Simulation summary

PBEsol run on tetragonal SnSiO4(100) slab (P-421m), 6.8 Å film finished: calculated minimum direct band gap = 1.999 eV
PBE run on cubic CsHg2 (Fd-3m), neutral Cs-site vacancy, 24-atom cell finished: average outward displacement of the defect's nearest neighbors = 0.044 Å, max. displacement of host atoms = 0.873 Å